DFT results

formula & space group & system & theory & calculated smallest valence-to-conduction band gap at the same k-point [eV] \\
\hline
MgLu2TiO6 & R-3 & - & r2SCAN+rVV10 & 3.829 \\
NaSnF2Cl & P21/m & (110) surface, 10.0 Å film & hybrid DFT (HSE06) & 4.783 \\
monoclinic ordered Cd$_{0.4}$Hg$_{0.6}$S$_{0.2}$Te$_{0.8}$ & Cm & (010) facet, 4.5 Å film & optPBE-vdW & 1.439 \\
trigonal ordered Mg$_{0.25}$Cd$_{0.75}$Se$_{0.75}$Te$_{0.25}$ & P3m1 & - & OFR2 & 0.539 \\